DFT results

Task: estimate the rev-vdW-DF2//r2SCAN+rVV10 result for the reaction PH3(g) → PH2* + H* (dissociative adsorption) at neighbouring atoms of two dimers in one row (bare Si and bare Si) on H/Si(001)-(2×1), H-covered everywhere but the reaction site (slab model with a 2.36 nm² lateral cell) (remark: not checked against measurements).
Answer: reactant adsorption energy (negative if bound) -1.06 eV and energy of reaction, from isolated reactants to product -2.55 eV

Task: estimate the r²SCAN result for an In atom (bonded to 5 O; to 6 O without the defect; 2.56 Å from the defect) at interstitial H (charge +1; as a hydroxyl; nearest metals Ga at 2.4 Å, In at 2.6 Å, In at 2.6 Å, In at 2.9 Å and Ga at 3.2 Å) in amorphous In-Ga-Zn oxide (In:Ga:Zn = 4:1:1) (remark: such values missed their lab check, which had only other elements; a learned potential made the glass).
Answer: ¹¹⁵In NMR quadrupolar coupling parameter C_Q -133 MHz and electric field gradient asymmetry parameter 0.73

Q: What does ωB97M-V//ωB97X-D3(BJ) give for rearranged YI2(OH)⁺ → YI(OH) + I⁺ (gas phase) (remark: not checked against measurements; includes a large, rough spin-orbit shift)?
A: The ΔE_diss(0 K) is 5.49 eV.

Q: What does RPBE-D3//r2SCAN+rVV10 give for atomic H adsorbed on Ge(100)-(2×1), with one OH and one H on each dimer, and every OH on the same side of the row (coverage 0.78 per nm², reacted: OH2 (with OH from the surface, unbound)) (remark: not checked against measurements; other products may be lower)?
A: The E_ads for reactive adsorption from the gas phase (negative if exothermic) is -1.94 eV.

Q: What does transition-state theory on optB88-vdW//r2SCAN+rVV10 give for the reaction Mo(NtBu)2(NMe2)2 → Mo(NtBu)2(NMe2)* + NMe2* (Mo(NtBu)2(NMe2)2 = bis(tert-butylimido)bis(dimethylamido)molybdenum) at a full inhibitor layer of bis(dimethylamino)dimethylsilane (bound by SiMe2(NMe2)2 → SiC4H12N* + C2H6N*; 1.1 per nm²), less one molecule per cell, on clean (100)-oriented TiN surface (1.78 nm² supercell, gas pressure 10 Pa) (remark: not checked against measurements; an unconfirmed saddle; with estimated vibrations)?
A: The Ea(from adsorbed state, 250 °C) in the Arrhenius rate law is 1.65 eV, the lg(k/s⁻¹) for the reaction starting from the adsorbed state, 250 °C is -2.8, the log10(k_−1/s⁻¹) for the reverse step at 250 °C is -2.4 and the log10 of the reaction probability at 250 °C is 0.0.

Task: estimate the LAK on r2SCAN geometries result for a Ga atom (bonded to 4 O; 2.63 Å from the defect) at interstitial H (charge -1; as H on metal; nearest metals Zn at 1.7 Å, Zn at 1.7 Å, Zn at 2.6 Å, Ga at 2.6 Å and Zn at 3.4 Å) in amorphous GaZnO_x (Ga/Zn = 1/2) (remark: such values missed their lab check; a learned potential made the glass; usually not the lowest form at this charge).
Answer: C_Q (e²qQ/h) of ⁷¹Ga -8.3 MHz

Q: What does PBEsol give for the Cu monomer on a monolayer of Co strained pseudomorphically to Ru(0001) (remark: the added element's arrangement is assumed)?
A: The nearest-neighbour distance to Co at the preferred adsorption site is 2.35 Å, the height above the topmost atom of the clean surface at the most stable adsorption site is 1.69 Å, the Bader charge q in the most favorable site is -0.08 e, the Hirshfeld spin moment (absolute value) of the adsorbed atom at its global-minimum adsorption site is 0.11 μ_B and the energy of the hcp hollow relative to the fcc hollow is -0.016 eV.

Q: What does PBEsol give for Ag at the Σ5 (210)[001] symmetric tilt grain boundary in fcc Cu (1.17 solute atoms per nm²) (remark: the same calculation in r2SCAN missed its lab check)?
A: The most negative segregation energy among the sites, from the most stable site in bulk Cu (negative = attractive) is -0.57 eV.

Q: What does ωB97M-V//ωB97X-D3(BJ) give for the gas-phase dissociation InHMe2⁻ → InHMe + CH3⁻ (remark: not checked against measurements)?
A: The ΔE_diss(0 K) is 2.98 eV.

Task: estimate the B2GP-PLYP-D3(BJ)//ωB97X-D3(BJ) result for the SiOF + Br⁻ channel of DEA to gaseous SiOFBr (remark: not checked against measurements).
Answer: thermochemical threshold at 0 K 0.39 eV

Task: estimate the RPBE//rev-vdW-DF2 result for the reaction Ir(Cp)* → Ir(cyclo[CCHCHCHCH])* + H* on Ir(111) (remark: this method puts whole depositions too far uphill).
Answer: reaction energy with each species adsorbed separately 1.40 eV

Q: What does ωB97M-V without VV10//ωB97X-D3(BJ) give for gaseous Mn(OAc)2 (name: bis(acetato)manganese)?
A: The dipole moment is 0.12 D.

Task: estimate the transition-state theory on rev-vdW-DF2//r2SCAN+rVV10 result for the etch step (*Ge)(*GeH)(*Si)SiH + H2O(g) → (*GeH)(*Si)SiH(OH) + *GeH (H2O breaking the Si-Ge back bond) on Si0.5Ge0.5(100)-2×1 with one H saturating the dangling bond of each dimer atom (Si site, nearest neighbors before the step: H 1.49 Å, Si 2.36 Å, Ge 2.40 Å, Ge 2.45 Å, bond broken: 2.40 Å, cell area: 1.22 nm²) (remark: r2SCAN+rVV10 missed its lab check on barriers; one random arrangement of the alloy).
Answer: log₁₀ of the barrier-crossing rate (s⁻¹ per free site) from the gas phase at 25 °C and 1 Torr -16.0, log₁₀ of the barrier-crossing rate (s⁻¹ per free site) from the gas phase at 250 °C and 1 Torr -8.2, log₁₀ of the barrier-crossing rate (s⁻¹ per free site) from the gas phase at 600 °C and 1 Torr -3.9, log base 10 of the per-second reaction rate constant of the adsorbed species at 25 °C -10.3 and log base 10 of the per-second reaction rate constant of the adsorbed species at 250 °C -1.3

Task: estimate the CCSD(T)//PBE0-D3(BJ) result for the gas-phase reaction BiH2(OEt) → BiH2(OH) + C2H4 (remark: not checked against measurements).
Answer: enthalpy change of the reaction at 298 K 59.5 kJ/mol

Task: estimate the PBE0-D3(BJ) result for the gas-phase reaction Sc(tBu)Cl2 → ScCl2 + tBu (remark: not checked against measurements).
Answer: DH_298 (bond dissociation enthalpy) 240.6 kJ/mol and molar reaction entropy Δ_rS_m at 298 K and 1 bar 178 J/(mol K)

Q: What does ωB97M-V/SMD//B3LYP-D4 with 12 explicit outer waters and a learned potential's vibrations give for the aqueous conversion of [ZnF2(OH)(H2O)]⁻ (tetrahedral, singlet) to [ZnF2(OH)(H2O)3]⁻ (octahedral, singlet) (equation balanced using liquid H2O) (remark: not checked against measurements; unsure by about 10 kJ/mol)?
A: The standard free energy change ΔG° at 25 °C is 8.0 kJ/mol.

Q: What does HSE06-D3(BJ)//r2SCAN+rVV10 give for the reaction In* + 3 F* + CH3OH(g) → In vacancy + InF2(OCH3)(g) + HF(g) at a top In atom (originally bonded to 6 F) on InF3(01-12) (1.17 nm² cell) (remark: r2SCAN+rVV10 missed its lab check on which materials etch)?
A: The overall reaction energy, normalised to the number of atoms removed is 5.14 eV.

Task: estimate the r2SCAN+rVV10//rev-vdW-DF2 result for the reaction Mo(PF3)6(g) + 18 chd(g) → Mo(s) + 18 C6H6(g) + 6 PH3(g) + 18 HF(g) (chd: 1,3-cyclohexadiene) (remark: this method missed its lab check, putting depositions too far uphill).
Answer: ΔE_rxn (electronic) 10.42 eV, free energy change of the reaction at 200 °C, 1 bar of each gas -7.19 eV, free energy change of the reaction at 300 °C, 1 bar of each gas -10.35 eV and free energy change of the reaction at 400 °C, 1 bar of each gas -13.54 eV

Q: What does r2SCAN+rVV10//rev-vdW-DF2 give for SiF2N(CH3)2(ads) on IrSi(011) (b < a < c setting) with outermost Si layer (remark: the same calculation in rev-vdW-DF2 missed its lab check)?
A: The formation energy against CH4(g), NH3(g), SiH4(g), HF(g) and H2(g) is -3.89 eV.

Task: estimate the r2SCAN + T-matrix and Boltzmann transport result for Li on Ga's site in wurtzite GaN (space group P63mc) (charge -2, no free-carrier scattering, 1e20 defects/cm³) (remark: this method missed its lab check on dopants that give free carriers; the defect's scattering is probably a little low).
Answer: phonon thermal conductivity normal to the c-axis at room temperature 134 W/(m·K) and lattice contribution to the thermal conductivity in the c direction at room temperature 130 W/(m·K)

Q: What does r2SCAN+rVV10 give for ferroelectric Pca21-phase Hf0.75Zr0.25O2 with uncompensated V_O (4.69% of O sites) (fully relaxed Hf24Zr8O61 supercell, one special quasi-random structure)?
A: The Z*(Hf), mean is 5.27 e, the Z*(Zr), mean is 4.74 e and the Z*(O), mean is -2.69 e.

Task: estimate the r²SCAN result for a near-interface Si dangling bond with three C neighbours at nitrided SiO2 on the (0001) and (000-1) faces of 4H-SiC (0.7 Å into the 4H-SiC from interface 1, the Si face, (0001), of 4H-SiC against nitrided SiO2, total charge 0, reaction: Si• + H2 → Si-H + H) (remark: one path at one site in one model; the end was held apart, and is no minimum; a doubtful saddle; no saddle lies above both ends; the same calculation in HSE06 missed its lab check).
Answer: ETS − EFS 0.00 eV

Task: estimate the rev-vdW-DF2 with spin-orbit coupling result for the 2D heterojunction of monolayer BN and polar α-In2Se3-structured monolayer Ga2Se3 (√7×√7 on √3×√3 cells, rotated by 11°, the polar layer strained to fit, the polar layer's dipole towards BN, which lies on its fourfold side) (remark: not checked against measurements).
Answer: calculated energy gap 0.87 eV

Q: What does HSE06 give for a Si vacancy near the interface of pseudomorphic Si0.75Ge0.25 on Si(001) (4.8 Å into the Si0.75Ge0.25 from interface 1, at a site bonded to 4 Si) (remark: one site in one model; one charge is only metastable; the defect moves or rebonds away from this site; this method missed its lab check)?
A: The (+2/+1) charge transition level above the VBM of Si0.75Ge0.25 is -0.18 eV, the (+2/+1) charge transition level below the CBM of Si0.75Ge0.25 is 1.09 eV, the energy of the +2/+1 charge transition level above the valence-band maximum of silicon is 0.08 eV and the EC − Et (+2/+1, Si) is 1.04 eV.

Q: What does B2GP-PLYP-D3(BJ)//ωB97X-D3(BJ) give for gaseous SbH2(OMe) (name: dihydrido(methoxo)antimony) (remark: not checked against measurements)?
A: The vertical ionisation energy (VIE) is 9.81 eV, the IE_ad is 8.94 eV, the adiabatic electron affinity Eea is -0.02 eV and the vertical detachment energy of the anion is 0.43 eV.

Task: estimate the CCSD(T)//ωB97X-D3(BJ) result for Bi⁻ formation from gaseous Bi(OH) by electron attachment with loss of neutral OH (remark: not checked against measurements).
Answer: thermochemical threshold at 0 K 1.64 eV

Q: What does r2SCAN-D4//ωB97X-D3(BJ) give for the gas-phase ion-pair formation e⁻ + InMe2(NHMe) → InMe2⁻ + NHMe⁺ (rearranged) + e⁻ (remark: not checked against measurements)?
A: The thermochemical threshold at 0 K is 7.71 eV.

Q: What does transition-state theory on optB88-vdW//r2SCAN+rVV10 give for Hf(NO3)4 adsorbed on a full inhibitor layer of acetic acid (bound by AcOH + NH2* → C2H3O2* + NH3; 4.3 per nm²) on amorphous Si3N4 with 4.3 NH2 and 4.3 NH per nm² (1.16 nm² cell, gas at 10 Pa) (remark: not checked against measurements; one patch of a glass that a learned potential made; the slab has a lower form; with estimated vibrations)?
A: The log10 θeq of the intact molecule at 250 °C, neglecting reactions is -3.7.

Task: estimate the HSE06 on r2SCAN+rVV10 geometries result for w-ZnSe with a 180° domain wall on (31-40) (IDB* wall with one kink per 3.5 unit cells, moving by kink propagation, +3% biaxial strain in the basal plane) (remark: not checked against measurements).
Answer: domain wall energy 104.2 mJ/m² and DW migration barrier (whole wall, one step) 49.9 mJ/m²

Task: estimate the PBEsol result for Pca2_1 Hf0.5Zr0.5O2:(Y,Sc) with 3.12% Y and 3.12% Sc on the cation sublattice and 1.56% charge-compensating V_O on the O sublattice (fully relaxed Hf15Zr15YScO63 supercell, one special quasi-random structure) (remark: not checked against measurements).
Answer: average ion-clamped dielectric constant ε∞ 5.25

Q: What does RPBE//rev-vdW-DF2 give for the reaction Ni(Me-amd)2(g) + SiH2I2(g) → NiSi(s) + 2 HMe-amd(g) + I2(g) (HMe-amd: N,N'-dimethylacetamidine, Me-amd: N,N'-dimethylacetamidinate) (remark: this method missed its lab check, putting depositions too far uphill)?
A: The ΔE_rxn (electronic) is -1.09 eV, the free energy change of the reaction at 200 °C, 1 bar of each gas is -1.50 eV, the free energy change of the reaction at 300 °C, 1 bar of each gas is -1.62 eV and the free energy change of the reaction at 400 °C, 1 bar of each gas is -1.73 eV.

Task: estimate the harmonic transition-state theory on r2SCAN+rVV10//rev-vdW-DF2 result for the splitting of surface-bound C2H6 into 2 surface-bound CH3 fragments on silicon-terminated NbSi2(10-12) (remark: the same calculation in rev-vdW-DF2 missed its lab check on barriers).
Answer: log10(k1/s⁻¹), forward step, T = 200 °C -10.1, log10(k1/s⁻¹), forward step, T = 300 °C -6.3, log10(k1/s⁻¹), forward step, T = 400 °C -3.5, log₁₀(k_−1/s⁻¹), reverse step, per site with θ = 1 for each reacting adsorbate, T = 300 °C -12.8 and log10 of the reactive sticking probability at 300 °C -18.3